With GGA-PBE, we obtain for Mn2PtAu (P4/mmm) a crystal density of 13.38 g cm⁻³, a ΔE vs. competing phases of 47 meV/atom, a cohesive energy of 4.32 eV atom⁻¹ and a density of states at the Fermi level of 0.40 per eV per atom. With r2SCAN+D4, we obtain for Nb2OCl7 (Cm, no. 8) a crystal density of 2.86 g cm⁻³ and a ΔE vs. competing phases of 28 meV/atom. With r2SCAN+rVV10, we obtain for chalcopyrite cadmium tin phosphide (I-42d, no. 122) a crystal density of 4.82 g cm⁻³, a ΔE vs. competing phases of -31 meV/atom and a cohesive energy of 3.14 eV atom⁻¹. When CdSnP2 (I-42d) is measured, the density is 4.853 g/cm³ (chalcopyrite, X-ray). With r2SCAN+rVV10, we obtain for ThCuTlSe3 (Cmcm, no. 63) a crystal density of 7.57 g cm⁻³, a ΔE vs. competing phases of -22 meV/atom and a cohesive energy of 4.71 eV atom⁻¹. Calculations on actinium trichloride (AcCl3) (P63/m, no. 176) with r2SCAN+rVV10 yield a crystal density of 4.84 g cm⁻³, a ΔE vs. competing phases of -1471 meV/atom and a cohesive energy of 4.91 eV atom⁻¹. As measured, it has a density of 4.81 g/cm³. Calculations on Ca2Pd3Ga (R-3m) with r²SCAN yield a crystal density of 6.93 g cm⁻³, a ΔE vs. competing phases of -33 meV/atom, a cohesive energy of 4.03 eV atom⁻¹ and a density of states at the Fermi level of 0.41 per eV per atom. Calculations on zirconium tritelluride (ZrTe3) (P21/m, no. 11) with r²SCAN yield a crystal density of 6.40 g cm⁻³, a ΔE vs. competing phases of 3 meV/atom, a cohesive energy of 3.95 eV atom⁻¹ and a density of states at the Fermi level of 0.29 per eV per atom. In experiments on it, the density is 6970 kg/m³. With r²SCAN, we obtain for Zr2GaLu3F20 (P1, no. 1) a crystal density of 4.99 g cm⁻³, a ΔE vs. competing phases of 39 meV/atom and a cohesive energy of 5.71 eV atom⁻¹. With r²SCAN, we obtain for InAuMg2 (F-43m, no. 216) a crystal density of 7.68 g cm⁻³, a ΔE vs. competing phases of 184 meV/atom, a cohesive energy of 2.53 eV atom⁻¹ and a density of states at the Fermi level of 0.32 per eV per atom. With r²SCAN, we obtain for TmZn3 (Pnma) a crystal density of 8.73 g cm⁻³, a ΔE vs. competing phases of -10 meV/atom and a density of states at the Fermi level of 0.39 per eV per atom. Calculations on AgLi5Br6 (P3m1, no. 156) with r2SCAN+rVV10 yield a crystal density of 3.40 g cm⁻³, a ΔE vs. competing phases of 27 meV/atom and a cohesive energy of 3.17 eV atom⁻¹. With r2SCAN+rVV10, we obtain for Ga2Hg3S2Br4 (Pnnm, no. 58) a crystal density of 6.03 g cm⁻³, a ΔE vs. competing phases of 10 meV/atom and a cohesive energy of 2.51 eV atom⁻¹.